Computed values

Within DFT (r2SCAN), Ta4Au2CN in #164 is found to have a free-carrier plasma frequency of 4.62 eV, an rms electron group velocity at E_F of 5.22 ×10⁵ m/s, an interconnect figure of merit ρλ of 13.0 ×10⁻¹⁶ Ω m², a ħω_p,min of 3.72 eV, a largest principal value of ω_p of 5.00 eV and a ρλ along the most favorable axis of 10.8 ×10⁻¹⁶ Ω m².

Within r²SCAN+rVV10, C2H8CaN8O6 in #15 is found to have a mean Bader charge on calcium atoms of 1.68 e, a mean Bader charge on carbon atoms of 1.03 e, a mean Bader charge on oxygen atoms of -1.07 e, a mean Bader charge on nitrogen atoms of -0.29 e and a mean Bader charge on hydrogen atoms of 0.63 e.